DFT results

zincite (zinc monoxide), Cu_{Zn}–Li_{Zn} center, charge 0, spin 1, about Cs symmetry, nucleus: Zn with 4 O at 1.96 to 2.01 Å, 3.3 Å from the atom with the most spin, mean of 2 alike by HSE06 hybrid DFT (remark: the isotropic part lacks core polarization) → principal ⁶⁷Zn hyperfine value (smallest in size) -2.54 MHz, principal ⁶⁷Zn hyperfine value (middle in size) -2.78 MHz, principal ⁶⁷Zn hyperfine value (largest in size) -3.41 MHz